## BaMg2Bi2 (space group P-3m1), temperature: 300
r²SCAN+rVV10 results
lattice thermal conductivity along c at 300 K by the Boltzmann equation in r2SCAN: 6.76 W/(m K)

## YBeB (space group P-6m2)
r2SCAN meta-GGA results
density: 4.23 g/cm³
energy above competing phases: 137 meV/atom
cohesive energy: 4.95 eV/atom
states at Fermi level: 0.39 per eV per atom

## monoclinic Co3Mn7O11 (space group P21)
r²SCAN+U results
bulk modulus: 123 GPa

## tetragonal PdSi3P4 (space group I-42m)
r2SCAN meta-GGA results
volume: 18.3 Å³ per atom

## monoclinic BaPbV2O7 (space group Pc)
r²SCAN+rVV10 results
volume: 15.4 Å³ per atom

## Ag2ZnGeTe4 (space group Pc)
r²SCAN+rVV10 results
density: 5.98 g/cm³
energy above competing phases: 3 meV/atom
cohesive energy: 2.94 eV/atom

## orthorhombic ScHf5CuTe2 (space group Amm2)
r²SCAN+rVV10 results
volume: 20.6 Å³ per atom

## cubic Cu3GaTiSe4 (space group P-43m)
HSE06 hybrid DFT results
theoretical band gap: 2.24 eV

## trigonal Na3Ba2NbP4 (space group P-3m1)
HSE06 hybrid DFT results
theoretical band gap: 0.99 eV

## orthorhombic HfIrAs (space group Pnma)
r²SCAN+rVV10 results
net magnetic moment: 0.00 μB per atom

## orthorhombic YTa2O5N(210) surface (space group Pna21)
r2SCAN meta-GGA results
surface energy: 1.29 J/m²

## Li8Sb (space group P-3m1), (11-21) surface
r2SCAN meta-GGA results
surface energy: 0.60 J/m²